| compound | symmetry | case | theory | remark | result |
|---|---|---|---|---|---|
| monoclinic NbTaTi3 | C2/m | (110) surface, film 6.4 angstroms in thickness | PBEsol | - | electronic DOS in a window of about ±0.2 eV centered on the Fermi energy 1.608 states/eV per atom |
| SrNi2Ga2 | I4/mmm | - | SevenNet-0 (machine-learned potential) | - | heat of formation -0.4 eV per atom |
| tetragonal Ba2Ca2SbBiS | I4mm | - | r2SCAN | - | electron effective mass 0.24 mₑ |
| monoclinic Ni3RuTi4Si4 | Pm | neutral antisite Si on the Ti sublattice (SiTi) (site 2 of 4), simulation box of 24 atoms | r2SCAN | - | electronic DOS in a window of about ±0.4 eV centered on the Fermi energy 0.580 states/eV per atom |
| RhAlCl6 | - | sheet | r2SCAN | - | conduction band minimum below the vacuum level 4.9 eV |
| CaZn3Ga | Fmm2 | - | PBEsol | - | electronic DOS in a window of about ±0.4 eV centered on the Fermi energy 0.416 states/eV per atom |
| trigonal ZnCaO2 | P3121 | Ag dopant on a Zn site (AgZn), 1/9 substitution | evGW0@r²SCAN | doubtful | calculated largest energy gap near the Fermi level 1.839 eV |
| pyrite-type CdO2 | - | - | r2SCAN | - | calculated largest energy gap near the Fermi level 1.879 eV; calculated gap between the highest occupied and lowest unoccupied levels 1.879 eV |
| WPt2 | - | (010) film, about 8 Å thick, with Au for the outermost Pt | PBEsol | - | work function φ 5.2 eV |
| cubic GaNi2V | Fm-3m | - | r2SCAN | - | electronic DOS in a window of about ±0.2 eV centered on the Fermi energy 0.778 states/eV per atom; avg. Fermi velocity v_F 2.621 10⁵ m/s |
| orthorhombic CrEuO3 | Pnma | (001) surface, film 8.0 angstroms in thickness | HSE06 | not the ground state; doubtful: a label or description may not fit the structure that was computed | valence band maximum below the vacuum level 5.6 eV |
| RbCdBiBrCl5 | P1 | - | PBEsol | doubtful | hole conductivity effective mass (directional harmonic mean) 6.073 mₑ |
| monoclinic TaHfS3Se | Pm | two-dimensional crystal, 2L | r²SCAN+D3(BJ) | - | average nearest-neighbor distance 2.503 Å; thickness between the outermost atoms 9.137 Å; average layer-to-layer distance 6.022 Å |
| Hf2PdGe2 | P4/mbm | - | r2SCAN | - | electronic DOS in a window of about ±0.2 eV centered on the Fermi energy 0.372 states/eV per atom |
| Mn4CoNi15 | P4/mmm | Cu substituting for Mn (site 1 of 2), 25% Cu | PBEsol | - | electronic DOS in a window of about ±0.4 eV centered on the Fermi energy 1.179 states/eV per atom; spin polarization around the Fermi energy -18.49 %; net spin magnetisation per cell 18.98 μ_B; maximum local spin moment 3.114 μ_B |
| orthorhombic CuGeO3 | Pmma | As dopant on an O site (AsO) (3-fold site), 1/18 substitution | r²SCAN+D3(BJ) | not the ground state; doubtful: the moment doesn't fit the electron count, so bands are partly filled on this k-mesh | net spin magnetisation per cell 4.517 μ_B; maximum local spin moment 0.717 μ_B |
| Fe3Co4NiB4 | Cmm2 | neutral Ni-on-Co antisite (next to 4 B, 3 Co, 5 Fe and 3 Ni), 36-atom cell | PBEsol | - | electronic DOS in a window of about ±0.4 eV centered on the Fermi energy 0.896 states/eV per atom; spin polarization around the Fermi energy -34.06 %; net spin magnetisation per cell 26.57 μ_B; maximum local spin moment 1.854 μ_B |
| anti-rutile Ti2N | - | (110) surface, film 6.9 angstroms in thickness | BEEF-vdW | - | calculated bandgap energy 0.0 eV |
| Nb3Cu2 | I4/mmm | (110) surface, 4.6 Å film | PBEsol | - | electronic DOS in a window of about ±0.2 eV centered on the Fermi energy 1.067 states/eV per atom |
| monoclinic Co3PdSiGe3 | Cm | Pt dopant on a Pd site (PtPd), 1/4 substitution | HSE06 | doubtful: it includes the strain energy of another functional's geometry | substitutional energy -0.1 eV |
| trigonal Al3Pt2 | P-3m1 | - | MEAM (force field) | - | cell volume per atom 16 Å³ per atom |
| Ga2O3 | Ia-3 | neutral Ga vacancy (site 2 of 2), 40-atom cell | PBEsol+D3(BJ) | - | net spin magnetisation per cell 3 μ_B; maximum local spin moment 0.320 μ_B |
| tetragonal Ti2CO | I41/amd | (110) surface, film 7.5 angstroms in thickness | SCAN+rVV10 | - | electronic DOS in a window of about ±0.2 eV centered on the Fermi energy 0.446 states/eV per atom |
| tetragonal AuV8 | I4/mmm | (110) surface, film 12.5 angstroms in thickness | r2SCAN | - | surface energy σ 3.2 J/m^2 |
| Au2AgZn | R-3m | (10-10) surface, 8.4 Å film | vdW-DF-cx | doubtful: the cells may differ in a second way, such as a distortion that only some of them made, so their differences needn't come from the stated change | work function φ 4.6 eV |
| tetragonal Bi4Ag3MgSr2 | P-4m2 | - | HISS | - | electronic DOS in a window of about ±0.4 eV centered on the Fermi energy 0.105 states/eV per atom |
| ZnAl2Se4 | I-42m | (101) surface, 4.9 Å film | LDA | doubtful: it includes the strain energy of another functional's geometry | surface energy σ 0.5 J/m^2 |
| cubic Ni4PdSc | F-43m | Y dopant on a Sc site (YSc), 1/4 substitution | revTPSS | doubtful: it includes the strain energy of another functional's geometry | substitutional energy 0.3 eV |
| trigonal ordered Hf0.5Zr0.5O | P321 | - | SCAN | doubtful: it includes the strain energy of another functional's geometry | heat of formation -2.9 eV per atom |
| monoclinic HgGe2Se2Te | Cm | - | PBEsol | - | cell volume per atom 24 Å³ per atom |
| FeIr2Ni8 | C2/m | (001) surface, 10.9 Å film | HISS | doubtful: it includes the strain energy of another functional's geometry | surface energy σ 1.9 J/m^2 |
| tetragonal Ga4Rh5Ti | P4/mmm | - | PET-OMAD-S (machine-learned potential) | - | cell volume per atom 14 Å³ per atom |